{"compound": "Ti-doped α-Ga2O3 (space group R-3c), 1.56% Ti on the Ga sublattice, 6.5×10²⁰ cm⁻³", "system": "q = 0 dopants in a periodic supercell, undoped-host r2SCAN lattice parameters, 1 site symmetry, scalar-relativistic", "method": "TASK on r2SCAN geometries", "remark": "not checked against measurements; another form is close in energy, and other methods may prefer it", "calculated mean energy of the majority-spin impurity band in the gap (above the valence band edge) [eV]": 4.21, "calculated bottom of the majority-spin impurity band in the gap (above the valence band edge) [eV]": 4.21, "calculated top of the majority-spin impurity band in the gap (above the valence band edge) [eV]": 4.21, "filling of the majority-spin impurity band in the gap [%]": 100, "share on Ti of the majority-spin impurity band in the gap [%]": 88, "share on Ti's neighbors of the majority-spin impurity band in the gap [%]": 6}
{"compound": "AlN (space group P63mc) doped with 1.3×10²¹ cm⁻³ Sn (2.78% of the Al sublattice)", "system": "non-SOC calculation, ordered array of neutral impurities, host at its undoped r2SCAN lattice constants", "method": "r²SCAN", "remark": "not checked against measurements", "calculated mean energy of the majority-spin impurity band in the gap (above the valence band edge) [eV]": 3.67, "calculated bottom of the majority-spin impurity band in the gap (above the valence band edge) [eV]": 3.47, "calculated top of the majority-spin impurity band in the gap (above the valence band edge) [eV]": 3.75, "filling of the majority-spin impurity band in the gap [%]": 100, "share on Sn of the majority-spin impurity band in the gap [%]": 31, "share on Sn's neighbors of the majority-spin impurity band in the gap [%]": 53}
{"compound": "c-Si (Fd-3m) at a substitutional V doping level of 7.7×10²⁰ cm⁻³ (atomic fraction 1.56%)", "system": "non-SOC calculation, ordered array of neutral impurities, host at its undoped r2SCAN lattice constants", "method": "LAK on r2SCAN geometries", "remark": "not checked against measurements", "calculated mean energy of the majority-spin impurity band in the gap (above the valence band edge) [eV]": 0.07, "calculated bottom of the majority-spin impurity band in the gap (above the valence band edge) [eV]": 0.00, "calculated top of the majority-spin impurity band in the gap (above the valence band edge) [eV]": 0.15, "filling of the majority-spin impurity band in the gap [%]": 51, "share on V of the majority-spin impurity band in the gap [%]": 86, "share on V's neighbors of the majority-spin impurity band in the gap [%]": 2}
{"compound": "InAlP2:Sn (P-4m2, [Sn] = 6.8×10²⁰ cm⁻³, 6.25% of In sites)", "system": "neutral dopants arranged periodically in an ordered alloy, fixed undoped r2SCAN cell, without spin-orbit interaction", "method": "TASK on r2SCAN geometries", "remark": "not checked against measurements; its carriers are neither clearly free nor bound", "calculated mean energy of the majority-spin impurity band in the gap (above the valence band edge) [eV]": 2.21, "calculated bottom of the majority-spin impurity band in the gap (above the valence band edge) [eV]": 1.97, "calculated top of the majority-spin impurity band in the gap (above the valence band edge) [eV]": 2.30, "filling of the majority-spin impurity band in the gap [%]": 91, "share on Sn of the majority-spin impurity band in the gap [%]": 27, "share on Sn's neighbors of the majority-spin impurity band in the gap [%]": 43}
{"compound": "ZnTe:In (F-43m, N_In = 2.8×10²⁰ cm⁻³, 1.56% of Zn sites)", "system": "periodically repeated neutral impurity, at the pure host's r2SCAN+rVV10 lattice constants, SOC not included", "method": "LAK on r2SCAN geometries", "remark": "not checked against measurements", "calculated mean energy of the majority-spin impurity band in the gap (above the valence band edge) [eV]": 1.79, "calculated bottom of the majority-spin impurity band in the gap (above the valence band edge) [eV]": 1.58, "calculated top of the majority-spin impurity band in the gap (above the valence band edge) [eV]": 1.85, "filling of the majority-spin impurity band in the gap [%]": 100, "share on In of the majority-spin impurity band in the gap [%]": 32, "share on In's neighbors of the majority-spin impurity band in the gap [%]": 50}
{"compound": "Mo-substituted α-Ga2O3 (R-3c) ([Mo] = 1.3×10²¹ cm⁻³, 3.12% of Ga sites)", "system": "non-SOC calculation, ordered array of neutral impurities, host at its undoped r2SCAN lattice constants", "method": "TASK on r2SCAN geometries", "remark": "not checked against measurements", "calculated mean energy of the majority-spin impurity band in the gap (above the valence band edge) [eV]": 2.99, "calculated bottom of the majority-spin impurity band in the gap (above the valence band edge) [eV]": 2.95, "calculated top of the majority-spin impurity band in the gap (above the valence band edge) [eV]": 3.06, "filling of the majority-spin impurity band in the gap [%]": 100, "share on Mo of the majority-spin impurity band in the gap [%]": 79, "share on Mo's neighbors of the majority-spin impurity band in the gap [%]": 13}
{"compound": "GaN (space group P63mc) doped with 2.7×10²¹ cm⁻³ Pb (6.25% of the Ga sublattice)", "system": "non-SOC calculation, ordered array of neutral impurities, host at its undoped r2SCAN lattice constants", "method": "TASK on r2SCAN geometries", "remark": "not checked against measurements; its carriers are neither clearly free nor bound", "calculated mean energy of the majority-spin impurity band in the gap (above the valence band edge) [eV]": 2.54, "calculated bottom of the majority-spin impurity band in the gap (above the valence band edge) [eV]": 1.63, "calculated top of the majority-spin impurity band in the gap (above the valence band edge) [eV]": 2.88, "filling of the majority-spin impurity band in the gap [%]": 81, "share on Pb of the majority-spin impurity band in the gap [%]": 33, "share on Pb's neighbors of the majority-spin impurity band in the gap [%]": 55}
{"compound": "rutile GeO2 (P42/mnm) with Nb on 6.25% of the Ge sites (2.2×10²¹ cm⁻³)", "system": "periodic array of neutral dopants, at the undoped r2SCAN lattice, no spin-orbit coupling", "method": "HSE06 on r2SCAN geometries", "remark": "not checked against measurements", "calculated mean energy of the majority-spin impurity band in the gap (above the valence band edge) [eV]": 2.59, "calculated bottom of the majority-spin impurity band in the gap (above the valence band edge) [eV]": 2.47, "calculated top of the majority-spin impurity band in the gap (above the valence band edge) [eV]": 2.65, "filling of the majority-spin impurity band in the gap [%]": 100, "share on Nb of the majority-spin impurity band in the gap [%]": 80, "share on Nb's neighbors of the majority-spin impurity band in the gap [%]": 5}